According to PET-OMat-S (machine-learned potential), an indium-for-cadmium substitution (In$_\text{Cd}$) (site 2 of 3) in Cd$_3$Zn$_2$S$_5$ in Cm (1 out of 9) has a ΔE$_{sub}$ of 0.54 eV.